BeCu2SnTe4 (#82) by hybrid DFT (HSE06) → calculated electronic band gap 0.8 eV
Cu2SnGeO6 (Pmm2) by HSE06+D3(BJ) (remark: not the ground state) → formation energy -1.2 eV per atom